Formula & Symmetry & System & Method & Effective mass of electrons [m₀] \\
\hline
InAl$_2$Sb$_3$ & P3m1, no. 156 & P = 4.5 GPa & PBEsol+SOC & 0.32 \\